Simulation summary

ilmenite-type ZnSnO3, (10-11)-oriented surface, 4.4 Å film / HISS / electron affinity χ: 4.45 eV
AgSbTe2 in Fd-3m, Cl substituting for Te, 6.25% Cl / r²SCAN (remark: doubtful: the k-mesh, or the interpolation on it, may be too coarse) / avg. dopant–NN distance (6 neighbors): 3.027 angstrom / volume change per atom: -0.197 %
strontium magnesium zinc germanide SrMgZn2Ge2, (11-20) film, about 9 Å thick (on the ordered crystal's own axes), with In for the outermost Zn / DFT-LDA (remark: doubtful) / electronic density of states near the Fermi level (within about 0.2 eV): 0.443 states/eV per atom
RuAsTe in P21/c, No. 14, (001)-oriented surface, 5.9 Å film / HLE16 / theoretical bandgap energy: 0.00 eV
MgCd4S3Se2 in R3m, No. 160 / HISS / theoretical bandgap energy: 2.14 eV
BaGa2B2O7 in Cmcm, neutral B vacancy, 24-atom cell, from the pure elements / GGA-PBEsol (remark: doubtful) / defect formation enthalpy ΔH_f: 10.85 eV
Al8AsP3Sb4 in C2, No. 5 / SevenNet-0 (machine-learned potential) / mean atomic volume: 25.2 Å³ per atom
lanthanum nickel silver silicide LaNiAgSi2 in P4/nmm, No. 129 / r2SCAN+rVV10 / formation enthalpy: -0.66 eV per atom